r2SCAN+rVV10 on r2SCAN geometries run on additional bismuth atom in the amorphous Al2O3 matrix, charge state q = 0, lowest-energy site per supercell, averaged over supercells (remark: not checked against measurements; a learned potential made the glass) finished: insertion energy relative to bulk Bi = 3.33 eV, solution energy relative to a free bismuth atom = 0.78 eV
r2SCAN+rVV10 run on fluorinated bixbyite In2O3(111), with 3.4 F per nm², reaction In* + 3 F* + 2 Zn(C2H5)2(g) → In vacancy + InF(C2H5)2(g) + 2 ZnF(C2H5)(g) at a top In atom (originally bonded to 3 O and 3 F), 1.78 nm² cell (remark: this method missed its lab check on which materials etch) finished: total reaction energy per atom removed = 5.46 eV
RPBE run on isolated W adatom at the B-type step (triangular microfacet) on Rh(111) (remark: the same calculation in r2SCAN+rVV10 missed its lab check on barriers; the adatom is metastable, as it's lower once it enters or rearranges the surface) finished: upper-terrace diffusion barrier (hopping) = 0.413 eV, hopping activation energy along the base of the step = 0.431 eV, step-descent barrier by hopping, from the upper step edge = 0.910 eV, E_ES (hopping), descent saddle relative to terrace saddle = 0.890 eV, energy barrier for an adatom at the upper step edge to descend by exchange with a step-edge atom = 0.081 eV, additional step-edge barrier for exchange descent, taken as descent saddle energy minus terrace saddle energy = 0.061 eV
r2SCAN on HSE06 geometries run on monoclinic ZrO2, V_O–V_O pair, charge +1, spin 1/2, on the O site with 4 Zr at a mean 2.21 Å and the O site with 3 Zr at a mean 2.09 Å, about C1 symmetry, nucleus: Zr with 7 O at 2.05 to 2.28 Å, 6.3 Å from the atom with the most spin (remark: not checked against measurements; the sign means little, as η is near 1) finished: ⁹¹Zr quadrupole coupling constant C_Q = 26.7 MHz